Computed values

Bi6Se4S2Te3 (Cm) by r2SCAN+D3(BJ) => conduction-band effective mass 0.17 m_0